Ba4As2Se (space group I-42d, #122)
functional: r²SCAN+rVV10
density ρ: 5.32 g/cm3
decomposition energy (negative if stable): -41 meV per atom
E_coh per atom: 4.22 eV per atom

MoSc3N4 (space group Pm-3m, #221)
functional: r²SCAN
density ρ: 5.43 g/cm3
decomposition energy (negative if stable): 39 meV per atom
E_coh per atom: 6.35 eV per atom

TlSbSe2 (space group P21/m, #11)
functional: r²SCAN+rVV10
density ρ: 7.15 g/cm3
E_coh per atom: 3.02 eV per atom

InLaSe2 (space group Amm2, #38)
functional: r²SCAN+rVV10
density ρ: 6.53 g/cm3
decomposition energy (negative if stable): 22 meV per atom
E_coh per atom: 4.68 eV per atom

GeBr2 (space group R-3m, #166)
functional: r²SCAN+D4
density ρ: 4.32 g/cm3
decomposition energy (negative if stable): 28 meV per atom

K2AgAlSbAs (space group C2/m)
functional: r²SCAN
density ρ: 4.09 g/cm3
decomposition energy (negative if stable): 39 meV per atom
E_coh per atom: 2.78 eV per atom

garnet Sm3Li3Te2O12
functional: r²SCANh
density ρ: 6.36 g/cm3
decomposition energy (negative if stable): -44 meV per atom

Al12MgSc3 (space group Im-3m, #229)
functional: r²SCAN
density ρ: 2.92 g/cm3
decomposition energy (negative if stable): 26 meV per atom
E_coh per atom: 3.89 eV per atom
DOS at the Fermi level: 0.34 per eV per atom

Sr2VMoO6 (space group P4/mmm)
functional: r²SCAN
density ρ: 5.78 g/cm3
decomposition energy (negative if stable): 13 meV per atom
E_coh per atom: 5.95 eV per atom
DOS at the Fermi level: 0.27 per eV per atom

WRbSbO6 (space group Ima2, #46)
functional: r²SCAN
density ρ: 5.93 g/cm3
decomposition energy (negative if stable): -38 meV per atom
E_coh per atom: 5.23 eV per atom

Be5CO5 (space group Cm, #8)
functional: r²SCAN
density ρ: 2.99 g/cm3
decomposition energy (negative if stable): 237 meV per atom
E_coh per atom: 6.18 eV per atom

Mg11Pb2Ba4F34 (space group P-1, #2)
functional: r²SCAN
density ρ: 4.71 g/cm3
decomposition energy (negative if stable): 1 meV per atom
E_coh per atom: 5.00 eV per atom